Computed values

Crystal; Symmetry; Case; Method; Remark; Result
Pt2S2SeTe5Zr2; #8; -; LDA; -; calculated band gap E_g 0.00 eV
Al4NbW3; #6; -; r2SCAN+rVV10; -; V/N 15.5 Å³/atom
Ba2PbS4Sr; #10; -; PBEsol; -; "shear modulus (VRH average) 27.94 GPa; VRH-averaged elastic modulus E 70.90 GPa; ν (Hill average) 0.269; polycrystalline P-wave velocity 4.197 km s⁻¹; transverse acoustic velocity v_T in polycrystalline form 2.360 km s⁻¹"
As4IrNiRu2Sr2; #21; -2.4% (010) biaxial strain; r2SCAN+SOC; -; "mean density of states in a window of roughly ±0.2 eV centred on E_F 0.476 states/eV per atom; elastic strain energy 11.34 meV per atom; mean in-plane stress σ_∥ (positive = tensile) -4.011 GPa"
NiB2; P63/mmc; -; r2SCAN; -; minimum optical phonon frequency ω_min at the Γ point (imaginary modes negative) 214.6 cm-1
CdPtSn2O6; Cmmm; +1.5% uniaxial strain along [001]; HSE06; doubtful; calculated minimum direct energy gap 1.444 eV
Sc3Pt2Zn; P4/mmm; -; LDA+SOC; doubtful; mean density of states in a window of roughly ±0.2 eV centred on E_F 0.566 states/eV per atom
AcCuF6; #12; -; SCAN+rVV10; -; largest local magnetic moment (spin contribution) 1.205 Bohr magnetons